First-principles data

Within r2SCAN+rVV10 with HSE06 band edges, a cubic SrCl2(111)/monoclinic Ba2Bi2O5(10-1) stack is found to have a band offset VBM(film) − VBM(substrate) of -2.42 eV and a band offset CBM(film) − CBM(substrate) of 1.50 eV. Within r2SCAN+rVV10, cubic KBr(100) with an orthorhombic PtGe2(010) overlayer (remark: this method failed a lab check: work of separation) is found to have a W_sep of 0.287 J/m^2. 1L Bi2Se3 contacted by Ti2CCl2 was studied in r2SCAN+rVV10, where its work of separation without relaxation equals 0.247 J/m^2, its interlayer spacing at the contact equals 3.37 Å, its WF of the contact equals 4.45 eV and its sheet-induced vacuum level shift equals 0.347 eV. Within r2SCAN+rVV10, BeO(10−10) (wurtzite structure) with a V(110) overlayer is found to have a metal–substrate distance of 2.09 Å. In0.375Ga0.625As/InAs0.125P0.875 on In0.375Ga0.625As(001) was studied in HSE06 + SOC, where its band offset CBM(second layer) − CBM(first layer) equals 0.194 eV, its band offset VBM(first layer) − VBM(second layer) equals 0.312 eV, its calculated Eg(first layer) equals 0.743 eV and its calculated Eg(second layer) equals 1.25 eV. 1L SnSe contacted by PdTe2 was studied in r2SCAN+rVV10 with HSE06 band edges (remark: this method failed a lab check: a barrier's change between two contacts, against spectra), where its n-type Schottky barrier equals 1.10 eV and its p-type Schottky barrier equals 0.446 eV. a cubic LiBr(100)/tetragonal Bi2OS2(001) stack was studied in r2SCAN+rVV10 with HSE06 band edges, where its band offset VBM(film) − VBM(substrate) equals -1.16 eV and its band offset CBM(film) − CBM(substrate) equals 4.03 eV. a trigonal Pd3P2S8(0001)/hexagonal InN(10-10) stack was studied in r2SCAN+rVV10 with HSE06 band edges, where its band offset VBM(film) − VBM(substrate) equals -1.42 eV and its band offset CBM(film) − CBM(substrate) equals 0.424 eV. Within r2SCAN+rVV10 with HSE06 band edges, 1L arsenene contacted by NbSe2 (remark: this method failed a lab check: a barrier's change between two contacts, against spectra) is found to have an n-type Schottky barrier of 1.65 eV and a p-type Schottky barrier of 0.457 eV. Within r2SCAN+rVV10, Pnnm CuSe2(010) on P-3m1 MgI2(0001) is found to have a d_min (film–substrate) of 3.77 Å and an interfacial dipole of 0.199 eV. Within r2SCAN+rVV10, Pmn21 Cu2HgSiSe4(010) on Fd-3m Si(111) is found to have a d_min (film–substrate) of 2.26 Å. Within r2SCAN+rVV10 with HSE06 band edges, a GaSe(0001) [P-6m2]/orthorhombic YCuS2(001) stack, lattice match 2 is found to have a band offset VBM(film) − VBM(substrate) of 0.217 eV and a band offset CBM(film) − CBM(substrate) of -0.654 eV.